DFT results

- Al2PAs in P-4m2: HSE06@PBE calculated largest energy gap near the Fermi level 1.913 eV, calculated E_gap (HOMO-LUMO) 1.913 eV
- AgCd in Pm-3m, (110) surface, 7.0 Å film: DFT (r2SCAN) (remark: doubtful) density of states N(E) averaged over approximately E_F ± 0.2 eV 0.351 states/eV per atom
- ZrTiCSe in R3m: RPBE density of states N(E) averaged over approximately E_F ± 0.4 eV 0.376 states/eV per atom
- tetragonal TiYGe in P4/nmm, #129, (100) face, 10.0 Å thick layer: DFT-PBEsol mean nearest-neighbour (NN) spacing 2.750 angstrom, film thickness t from the outermost nuclear positions 8.046 angstrom, closest atom–atom distance 2.599 angstrom
- calcite-type nickel carbonate, Co_Ni center, site fraction 1/8: DFT-PBEsol calculated E_gap (HOMO-LUMO) 0.417 eV
- InS in P63/mmc, sheet, 1 layer: PBE+D3(BJ) E_f -0.53 eV per atom
- monoclinic Sb4S3Te3 in C2/m, #12, (010) face, 6.1 Å thick layer: DFT-PBEsol ionization energy 4.49 eV
- rock-salt SnP in Fm-3m, (001) surface, 5.6 Å film: revPBE density of states N(E) averaged over approximately E_F ± 0.2 eV 0.353 states/eV per atom